Calculations on ScZr2Mn9 in C2 with r2SCAN yield a shear elastic modulus of 62.2 GPa, an E-modulus of 144 GPa, a Poisson ratio of 0.16, a crystallographic density D_x of 6.06 g/cm^3, a bulk modulus of 69.5 GPa and a universal elastic anisotropy index of 0.07.